First-principles data

PET-OMat-S (machine-learned potential) run on Pt3Ni3Pd2Fe2 (P1, #1) finished: energy of formation = -0.12 eV/atom
PET-MAD-S 1.6 (machine-learned potential) run on Ag3Au2 (R-3m, #166) finished: energy of formation = -0.04 eV/atom
PBEsol run on KRbCl2 (Fm-3m, #225) finished: energy of formation = -1.95 eV/atom
MS0 run on Pt4ThLaSi4 (Cmmm, #65) (remark: doubtful: it relaxed to a cell whose proportions differ from the given one's by over 8%) finished: energy of formation = -0.98 eV/atom